crystal; system; theory; isotropic HFCC of titanium-47 [MHz]; dipolar hyperfine constant T for ⁴⁷Ti (A∥ = a_iso + 2T) [MHz]; ⁴⁷Ti QCC [MHz]; spin density integrated over the atom's Voronoi cell [electrons]
anatase titania; germanium substituting for titanium (GeTi), charge +1, spin 1/2, about Cs symmetry, nucleus: Ti with 6 O at 1.83 to 2.09 Å, 2.09 Å from the atom with the most spin; DD-PBE0 on HSE06 geometries; 2.58; -0.18; 22.0; -0.022